When NiPd9Cu2 (P4/mmm) is calculated with r2SCAN meta-GGA, the energy above hull (E_hull) is 14 meV/atom.
When N vacancy in LiBa2ReN4 (P21/m) (site 2e at 0.37 0.25 0.03, in the growth that favours it most) is calculated with r²SCAN with HSE06 band edges (remark: further charges may be stable), the midgap formation energy is -0.69 eV.
When a Co atom occupying a Ga lattice site in Ba2InGaO5 (No. 74) (growth conditions most conducive to defect formation) is calculated with r²SCAN with HSE06 band edges, the midgap formation energy is 0.10 eV.
We ran r²SCAN+rVV10 with HSE06 band edges on Ti on Nb's site in NbOF3 (Cmcm) (in the growth that favours it most) (remark: further charges may be stable) and found that its formation energy at the VBM for charge state 0 is 2.10 eV and its formation energy at the VBM for charge state -1 is 3.61 eV.
When F on O's site in Ca2LaNbO6 (R3) (site 9b at 0.07 0.67 0.28, in the growth that favours it most) is calculated with r²SCAN with HSE06 band edges (remark: further charges may be stable), the midgap formation energy is -0.63 eV.
We ran HSE06 with spin–orbit coupling on electrons in gamma-In2Se3 (P61) and found that its Seebeck coefficient at 600 K and a carrier concentration of 1e+18 cm⁻³ is -346 uV/K, its Seebeck coefficient at 600 K and a carrier concentration of 1e+19 cm⁻³ is -165 uV/K and its Seebeck coefficient at 600 K and a carrier concentration of 1e+20 cm⁻³ is -53 uV/K.
When La3TaN4 (No. 31) is calculated with HSE06 hybrid DFT, the theoretical minimum direct energy gap is 0.51 eV and the theoretical band gap with SOC is 0.30 eV.
When a Mn atom occupying a Cu lattice site in La2Cu2O2TeS (No. 99) (growth conditions most conducive to defect formation) is calculated with r²SCAN with HSE06 band edges, the midgap formation energy is 1.15 eV.
We ran r²SCAN with HSE06 band edges on Cl on O's site in Bi4Ti3O12 (Pc) (site 2a at 0.22 0.3 0.19) (remark: further charges may be stable) and found that its (+1/0) CTL below the CBM is 0.51 eV.
We ran r²SCAN with spin–orbit coupling on Ni5Ir3 (No. 65) and found that its anisotropy constant K is 6.08 MJ/m³, its magneto-crystalline anisotropy energy E_MCA is 1.2 meV per magnetic atom, its anisotropy field is 46 T, its hardness parameter κ is 8.26 and its theoretical limit of the magnetic energy product (BH)_max is 22 kJ/m³.
When a LaMg3(110) contact to BiAlO3(11-20) is calculated with r²SCAN+rVV10 with HSE06 band edges (remark: this method failed a lab check: a barrier's change between two metals on one substrate), the n-type SBH is 0.25 eV and the p-type SBH is 3.30 eV.
When a PbClF(001)/orthorhombic SrZrO3(010) junction is calculated with r²SCAN+rVV10 with HSE06 band edges (remark: this method missed its lab check), the conduction band lineup (film measured from the substrate) is -2.34 eV.
We ran r²SCAN+rVV10 on Cs2HgS2 (No. 55) and found that its Hg NQCC (absolute value) is 741 MHz and its maximum mercury nuclear quadrupole resonance (NQR) frequency is 371 MHz.
When a-Al0.7Sr0.3O1.35/4H-SiC is calculated with r2SCAN meta-GGA (remark: a learned potential made the glass), the gate dielectric density is 3.333 g/cm³ and the electronic contribution to the insulator's dielectric constant is 2.696.
We ran r²SCAN+rVV10 on Amm2 BaTiO3(100) on P63/mmc WSe2(0001) and found that its interfacial dipole energy is 0.34 eV.
When LaRu2P (No. 63) is calculated with r2SCAN meta-GGA, the universal elastic anisotropy index is 0.36.
We ran G0W0@r²SCAN, plus r²SCAN's shift by spin-orbit coupling on Bi6Cu3S10I (No. 62) (with r2SCAN cell and atomic positions) and found that its theoretical minimum direct energy gap is 1.02 eV.
When NpN (Fm-3m) is calculated with r2SCAN meta-GGA, the density of states at the Fermi energy is 0.61 per eV per atom.
We ran r²SCAN+rVV10 with HSE06 band edges on ML BiOI/Mg(0001) (remark: this method failed a lab check: a barrier's change between two contacts, against spectra) and found that its n-type SBH is -0.647 eV.
When amorphous Fe72B28 is calculated with r2SCAN meta-GGA (remark: a learned potential made the glass), the E is 178.349 GPa.
When 197Au Mössbauer spectroscopy of Ag7Au3Al (No. 156) is calculated with r2SCAN meta-GGA, the Au quadrupole splitting is 1.41 mm/s, the EFG tensor eigenvalue Vzz for Au is 11.5 ×10²¹ V/m² and the η of the EFG at Au is 1.
We ran r2SCAN meta-GGA on Ca8In2Ge (No. 12) and found that its Ge NQCC (absolute value) is 21.5 MHz and its maximum germanium nuclear quadrupole resonance (NQR) frequency is 3.58 MHz.
We ran r2SCAN meta-GGA on BaLaZnNbO6 (No. 1) and found that its RMS atomic displacement (Zn, a axis, 298 K) is 0.078 Å, its b-axis RMS displacement of Zn at 298 K is 0.080 Å, its r.m.s. amplitude of thermal vibration of Zn along the c-axis at T = 298 K is 0.080 Å, its RMS atomic displacement (Nb, a axis, 298 K) is 0.062 Å, its b-axis RMS displacement of Nb at 298 K is 0.063 Å and its r.m.s. amplitude of thermal vibration of Nb along the c-axis at T = 298 K is 0.063 Å.
When the 197Au Mössbauer spectrum of Hf3Ni2Au3 (P-62m) is calculated with r2SCAN meta-GGA, the Au quadrupole splitting is 3.25 mm/s, the EFG tensor eigenvalue Vzz for Au is 29.2 ×10²¹ V/m² and the η of the EFG at Au is 0.55.